Q: What does PBEsol+DMFT at 600 K, paramagnetic give for Mn7F16 (R-3, rhombohedral) (remark: probably too wide)?
A: The paramagnetic bandgap Eg calculated with DMFT is 4.28 eV.

Task: estimate the PBEsol+DMFT at 600 K, paramagnetic result for Ag5Cr2F12 (P-1, triclinic) (double counting: following, bands: pbesol, kelvin: 600).
Answer: paramagnetic bandgap Eg calculated with DMFT 0.0 eV, maximum persistent local moment μ_loc (one Cartesian component, paramagnetic DMFT) 2.93 μB and largest DMFT instantaneous on-site magnetic moment (z component) 3.02 μB